Calculated properties

We ran HSE06 on r2SCAN geometries on GaN (P63mc) with O on 6.25% of the N sites (2.7×10²¹ cm⁻³) (periodic array of neutral dopants, at the undoped r2SCAN lattice, no spin-orbit coupling) (remark: this method missed its lab check) and found that its m*_opt ∥ c (undoped host, rigid bands, same n) is 0.567 m0 and its optical effective mass for E ⊥ c (pure host, rigid bands, equal electron count) is 0.639 m0.
We ran harmonic transition-state theory on RPBE//rev-vdW-DF2 on dissociation of adsorbed CH2N into HCN* and H* on Si-terminated Mo3Si(110) and found that its log10 of the forward rate constant in s⁻¹ at 200 °C is 1.6, its log10 of the forward rate constant in s⁻¹ at 300 °C is 3.7, its log10 of the forward rate constant in s⁻¹ at 400 °C is 5.1 and its log10 of the backward rate constant in site⁻¹ s⁻¹ at 300 °C and unit coverages is 10.1.